## β-Ni<sub>3</sub>Sb [Fm-3m, #225]
PBE results
mass density: 9.460 g/cm³
average nearest-neighbor distance ⟨d<sub>NN</sub>⟩: 2.570 Å
a-axis length: 5.936 Å
mean distance d<sub>avg</sub> of the 8 nearest atoms from the Sb site: 2.570 Å
experimental value: a = 6.05 Å (cubic)